Task: estimate the r²SCAN result for ZrCu3 (0001) in P63/mmc (4.2 Å slab).
Answer: surface energy per unit area 1.8 J/m2

Q: What does N12 give for the point defect Co(Ru) in L21 NbRu2Al (substitution level 1/16)?
A: The substitution energy E_sub is 0.7 eV.

Q: What does MACE-MPA-0 (machine-learned potential) give for Ta2Nb5 (110) in I4/mmm (4.6 Å slab)?
A: The surface energy per unit area is 2.1 J/m2.

Task: estimate the r2SCAN+rVV10 result for Ni substituting for Nb in NbAu2 in P6/mmm (1 in 9) (remark: doubtful).
Answer: substitution energy E_sub 1.8 eV

Q: What does MS-PBEl give for Cs2Cd2SnTe4 (010) in C2/m (7.0 Å slab)?
A: The CBM depth below vacuum is 2.1 eV.

Task: estimate the PBEsol result for the point defect Cd(Pt) in CuAu-type NiPt (12.5% Cd substitution).
Answer: electronic density of states near the Fermi level (within about 0.4 eV) 1.499 states/eV per atom

Task: estimate the WC result for K2Na2HgAs2 (11-20) in R-3m (13.3 Å slab).
Answer: calculated band gap 0.4 eV

Task: estimate the PET-OMat-S (machine-learned potential) result for the (100) surface of CdZn4S2Se3 in Imm2 (3.9 Å film).
Answer: surface energy per unit area 0.2 J/m2

Q: What does r²SCAN give for CaYS2 (11-20) in P63/mmc (5.8 Å slab)?
A: The calculated band gap is 0.0 eV.

Q: What does HISS give for La2Zr2O5Te2 in I4/mmm?
A: The calculated minimum direct energy gap is 2.228 eV and the harmonic average of the effective mass of holes over crystal directions is 0.480 mₑ.

Q: What does HSE06 give for tantalum-site vanadium in TaNb2Mo3 in Cmm2 (substitution level 1/4) (remark: doubtful: it includes the strain energy of another functional's geometry)?
A: The substitution energy E_sub is 0.1 eV.

Task: estimate the optB86b-vdW result for the neutral point defect Vac(Mo) (site 3 of 3) in V3Mo5N8 in P-3m1 (32-atom host supercell).
Answer: electronic density of states near the Fermi level (within about 0.4 eV) 0.484 states/eV per atom

Q: What does HISS give for a sheet of Hf2S3Se in P21/m (1 layer)?
A: The calculated band gap is 2.1 eV.

Q: What does MACE-MPA-0 (machine-learned potential) give for YNi4GaAl2 in R-3m?
A: The formation energy per atom is -0.5 eV per atom.

Task: estimate the r²SCAN result for the point defect B(N) (site 2 of 2) in Ti7C3N4 in R-3m (25% B substitution).
Answer: lattice parameter a 3.033 Å, unit cell dimension c 52.83 Å, ⟨d_NN⟩ (dopant site, 6-fold coordination) 2.249 Å and relative variation of the volume per atom 2.771 %

Q: What does PBEsol give for LiAuS2 (010) in C2/m (12.4 Å slab)?
A: The surface energy per unit area is 1.0 J/m2.

Q: What does HSE06 give for a thin (001)-oriented layer of Ca4PtAu (about 11 Å thick, orientation given in the ordered crystal's axes, with strontium in place of the outermost calcium)?
A: The electronic density of states near the Fermi level (within about 0.2 eV) is 0.520 states/eV per atom.

Q: What does HSE06 give for B2 VRu (110) in Pm-3m (8.4 Å slab)?
A: The electronic density of states near the Fermi level (within about 0.2 eV) is 0.638 states/eV per atom.

Q: What does r²SCAN give for the neutral point defect Zr(i) in Hf3ZrIn3 in P63/m (supercell size: 28 atoms, reference: pure elements)?
A: The ΔE_f is 4.0 eV.

Task: estimate the r2SCAN+SOC result for WCo2Ni in P4/mmm (remark: doubtful: the average over energy may be far from the value at the Fermi level itself, and can even change the other way).
Answer: electronic density of states near the Fermi level (within about 0.4 eV) 0.803 states/eV per atom

Q: What does HSE06 give for the point defect Ga(Si) in La2RhSi3 in P6/mmm (substitution level 1/12)?
A: The electronic density of states near the Fermi level (within about 0.4 eV) is 0.373 states/eV per atom.

Task: estimate the r²SCAN result for Os4Sb4TeS3 in P1.
Answer: formation energy per atom -0.3 eV per atom

Q: What does HSE06 give for CoPtNi2Al2 in P4mm?
A: The electronic density of states near the Fermi level (within about 0.2 eV) is 0.314 states/eV per atom, the spin polarization P close to the Fermi level is -8.96 % and the largest on-site spin moment is 1.913 Bohr magnetons.

Q: What does rVV10 give for UCuPO (100) in P4/nmm (5.6 Å slab)?
A: The E_vac − E_F is 4.1 eV.